HfVSe4 (P21/m), sheet, 1 layer
functional: HSE06+D3(BJ)
remark: doubtful: the cells may be in different spin or electronic states, so their differences needn't come from the stated change
net magnetization: 0.2 Bohr magnetons per atom